Computed values

When Sr3ZrHfTiO9 (Amm2) is calculated with LDA, the electron effective mass is 0.64 m₀.